DFT results

Compound; Symmetry; System; Functional; Enthalpy of solution of Pt substituting for Si [eV]; E_sol(Pt_Si) at the solubility limit [eV]; Change in supercell volume on replacing one silicon atom with platinum [Å^3]
Y4Si3; I-43d, no. 220; isolated Pt impurity; r²SCAN; -1.50; 0.77; -1.3